Calculated properties

Calculations on the reaction O-H* + LaCp3 → O-La(C5H5)2* + CpH (first ligand exchange) on α-cristobalite SiO2(101) surface with 4.9 single silanol groups/nm² (lateral cell size 1.63 nm²) with transition-state theory on HSE06-D3(BJ)//r²SCAN+rVV10 with a ωB97M-V cluster correction (remark: r2SCAN+rVV10 missed its lab check on barriers; the products lie above the transition state) yield a log_10 k(100 °C) for barrier crossing by the adsorbed reactant (k in s⁻¹) of 1.7, a log_10 k(200 °C) for barrier crossing by the adsorbed reactant (k in s⁻¹) of 3.9, a log_10 k(300 °C) for barrier crossing by the adsorbed reactant (k in s⁻¹) of 5.4 and a log_10 k(400 °C) for barrier crossing by the adsorbed reactant (k in s⁻¹) of 6.5.